orthorhombic VHf3CN3 [Amm2, no. 38], neutral Va_N (next to 4 Hf and 2 V), 32-atom simulation cell, with respect to the elemental phases
functional: r²SCAN+rVV10
remark: doubtful: it includes the strain energy of another functional's geometry
defect formation energy: 3.1 eV

tetragonal Pt12NbTi3 [P4/mmm, no. 123]
functional: PBEsol
density of states within about 0.4 eV of the Fermi level: 0.988 states/eV per atom

Cu10Sn3 [P63/m], Pb substituting for Sn, 1 in 6
functional: HSE06
remark: doubtful: it includes the strain energy of another functional's geometry
substitution energy: 0.7 eV

orthorhombic WVTaSi6 [Fmm2, no. 42], (010) surface, slab thickness = 11.9 Å
functional: r2SCAN
mean distance to the nearest neighbour: 2.510 Å
distance between the film's outermost nuclei: 10.27 Å
shortest distance between two atoms: 2.446 Å

Mn3SnC [Pm-3m], Cl substituting for C, 1 in 7
functional: HSE06
net spin moment of the cell: 65.75 μB
largest spin moment on one atom: 3.071 μB

rhombohedral Ga4HgP4Se [R3m, no. 160], (11-20) surface, slab thickness = 5.8 Å
functional: HSE06
calculated band gap: 1.3 eV

tetragonal Al4Pt4Ba [I4/m, no. 87], (101) surface, slab thickness = 8.2 Å
functional: r2SCAN
surface energy: 1.4 J/m2

monoclinic NiHfSi2 [P2_1/m, no. 11]
functional: HSE06
density of states within about 0.4 eV of the Fermi level: 0.189 states/eV per atom